## monoclinic Nb₂As₄O₁₅ (P2₁, No. 4)
an optimally tuned hybrid (PBE-based, with a spin-orbit correction) results
theoretical excess of the least direct gap over the band gap, by the optimally tuned hybrid: 0.07 eV